First-principles data

formula, system, theory, remark, result
O vacancy in the near-interface region of crystalline monoclinic HfO2(001) on amorphous SiO2, "d = 5.9 Å from interface 2 into the monoclinic HfO2 layer, site with 3 Hf nearest neighbours", HSE06, one site in one model, total spin magnetization in charge state +2 0.00 μ_B; nearest Hf–Hf spacing across the vacancy for q = +2 3.66 Å
oxygen vacancy near the SiO2/Si(001) interface, "distance to interface 2 = 0.6 Å, in a-SiO2, Si coordination number 2", HSE06, one site in one model, total spin magnetization in charge state 0 0.00 μ_B; nearest Si–Si spacing across the vacancy for q = 0 2.57 Å
"interstitial H near the SiO2/Si0.75Ge0.25(110) interface, with the Si0.75Ge0.25 strained to Si", "0.1 Å into the Si0.75Ge0.25 from interface 2, bonded to 1 O at charge +1, bonded to 1 Si at charge -1", HSE06, one site in one model, "total spin magnetization in charge state -1 0.00 μ_B; d_min of the H atom (bond to Si, q = -1) 1.493 Å; IAO charge of the H atom, charge state -1 -0.08 e"
oxygen vacancy after N addition in the near-interface region of Al2O3 (amorphous) on In2O3(001) (bixbyite), 0.1 Å from interface 1 on the amorphous Al2O3 side, HSE06, one site in one model, "total spin magnetization in charge state -1 0.00 μ_B; d_min of the N atom (bond to Al, q = -1) 1.811 Å; IAO charge of the N atom, charge state -1 -1.06 e"
Si dangling bond (backed by three N) near the interface of SiO2 on Si3N4 (model 2), 2.4 Å from interface 2 on the amorphous Si3N4 side, HSE06, one site in one model, "total spin magnetization in charge state -1 0.00 μ_B; d_min of the Si atom (bond to N, q = -1) 1.869 Å; IAO charge of the Si atom, charge state -1 0.57 e"
"near-interfacial V_O defect with one N atom added, a-SiO2 on a-InGaZnO4, model #2", 1.8 Å from interface 2 on the amorphous SiO2 side, HSE06, one site in one model, "total spin magnetization in charge state -1 0.00 μ_B; d_min of the N atom (bond to Si, q = -1) 1.671 Å; IAO charge of the N atom, charge state -1 -1.16 e"
extra H atom on the surface of free-standing puckered monolayer SnSe, -, HSE06, "such sites, shapes and spins missed their lab check", "total spin moment, charge state +1 0.0 μ_B; d_min(H–Sn) in charge state +1 1.70 Å; H atom height h relative to the outer atomic plane of the sheet at charge +1 1.08 Å; net Bader charge of H in the +1 charge state -0.26 e; total spin moment, charge state 0 1 μ_B; d_min(H–Sn) in charge state 0 1.78 Å"
near-interfacial oxygen vacancy in the Al2O3/Al0.25Ga0.75N(0001) system, "Ga-face (0001) Al0.25Ga0.75N/amorphous Al2O3 interface 1, 1.1 Å on the a-Al2O3 side, bonded to 2 Al + 1 Ga", HSE06, one site in one model, total spin magnetization in charge state +2 0.00 μ_B; nearest Al–Al spacing across the vacancy for q = +2 3.02 Å
Si in place of C close to the boundary between the SiO2 film and the 4H-SiC(11-20) substrate, "in 4H-SiC, 2.0 Å from interface 2, site coordinated by 4 Si", HSE06, one site in one model, "total spin magnetization in charge state +1 1 μ_B; d_min of the Si atom (bond to O, q = +1) 1.947 Å; IAO charge of the Si atom, charge state +1 0.33 e; Hirshfeld spin on the main spin-bearing atom, Si, q = +1 0.20 μ_B"
free-standing 2H-WSe2 monolayer with Rh at the W site, -, HSE06, "such sites, shapes and spins missed their lab check", "total spin moment, charge state +2 1 μ_B; d_min(Rh–Se) in charge state +2 2.45 Å; net Bader charge of Rh in the +2 charge state 0.08 e; total spin moment, charge state +1 0.0 μ_B; d_min(Rh–Se) in charge state +1 2.43 Å; net Bader charge of Rh in the +1 charge state 0.07 e"
"V_O with 2 N substituting for 2 adjacent O, near the amorphous HfO2/amorphous In2O3 interface", 0.0 Å from interface 1 on the amorphous HfO2 side, HSE06, one site in one model; the defect moves or rebonds away from this site, total spin magnetization in charge state 0 0.00 μ_B
N on O's site with added F near the interface of amorphous Al2O3 on amorphous InGaZnO4, 2.5 Å into the amorphous InGaZnO4 from interface 1, HSE06, one site in one model, total spin magnetization in charge state 0 0.00 μ_B
one helium atom on suspended monolayer 1H-MoS2 with a single top-side sulfur vacancy, in its physisorption well on the upper side, r²SCAN+rVV10, -, net magnetic moment 0.00 μ_B
"F_S adjacent to V_S in the same S plane, free-standing 2H-MoS2 single layer", -, HSE06, "such sites, shapes and spins missed their lab check", "total spin moment, charge state +1 0.0 μ_B; d_min(F–Mo) in charge state +1 2.16 Å; net Bader charge of F in the +1 charge state -0.72 e; total spin moment, charge state 0 1 μ_B; d_min(F–Mo) in charge state 0 2.19 Å; net Bader charge of F in the 0 charge state -0.73 e"
Si on W's site in free-standing monolayer 2H-WS2, -, HSE06, "such sites, shapes and spins missed their lab check", "total spin moment, charge state +1 1 μ_B; d_min(Si–S) in charge state +1 2.20 Å; net Bader charge of Si in the +1 charge state 2.31 e; d_min(Si–S) in charge state 0 2.21 Å; net Bader charge of Si in the 0 charge state 2.36 e; total spin moment, charge state -1 1 μ_B"
one F atom on free-standing monolayer h-BN with a four-atom hole (one N and its three neighbours) whose 6 rim atoms are replaced by O, where it lands, HSE06-D3(BJ) on r²SCAN+rVV10 geometries, -, net magnetic moment 1 μ_B; calculated Γ-point band gap (68-atom sheet supercell) 1.02 eV
substitutional In on an Hf site near the amorphous HfO2/amorphous InGaZn4O7 interface, "distance to interface 1 = 0.7 Å, in a-HfO2, O coordination number 5", HSE06, one site in one model, "total spin magnetization in charge state 0 1 μ_B; d_min of the In atom (bond to O, q = 0) 2.045 Å; IAO charge of the In atom, charge state 0 1.13 e; Hirshfeld spin on the main spin-bearing atom, O, q = 0 0.66 μ_B"
interstitial hydrogen near the interface between amorphous HfO2 and the underlying amorphous InGaZnO4, "site in a-HfO2 at 0.5 Å from interface no. 1, bound to 1 O in the +1 state and to 1 In plus 1 Zn in the -1 state", HSE06, one site in one model, "total spin magnetization in charge state -1 0.00 μ_B; d_min of the H atom (bond to Zn, q = -1) 1.607 Å; IAO charge of the H atom, charge state -1 -0.31 e"
Se vacancy in freestanding monolayer 2H-MoSe2, -, HSE06, "may be a broken-symmetry spin state; such sites, shapes and spins missed their lab check", "total spin moment, charge state -1 1 μ_B"
H added to a Ga vacancy near the interface of amorphous HfO2 on amorphous InGa3Zn2O8, 3.0 Å from interface 1 on the amorphous InGa3Zn2O8 side, HSE06, one site in one model, "total spin magnetization in charge state 0 0.00 μ_B; d_min of the H atom (bond to O, q = 0) 0.973 Å; IAO charge of the H atom, charge state 0 0.41 e"
interstitial hydrogen near the interface between amorphous Al2O3 and the underlying amorphous SiO2, "0.3 Å inside a-SiO2 from interface 2, coordinated by 1 O (q = +1) or 1 Al (q = -1)", HSE06, "one site in one model; the H stays a proton, with its electrons on the stack's own atoms", "total spin magnetization in charge state 0 1 μ_B; d_min of the H atom (bond to O, q = 0) 0.970 Å; IAO charge of the H atom, charge state 0 0.39 e; Hirshfeld spin on the main spin-bearing atom, Si, q = 0 0.69 μ_B"
substitutional O on the S site in freestanding 1T-HfS2 monolayer, -, HSE06, "such sites, shapes and spins missed their lab check", "total spin moment, charge state +2 0.0 μ_B; d_min(O–Hf) in charge state +2 2.11 Å; net Bader charge of O in the +2 charge state -1.36 e; total spin moment, charge state 0 0.0 μ_B; d_min(O–Hf) in charge state 0 2.10 Å; net Bader charge of O in the 0 charge state -1.35 e"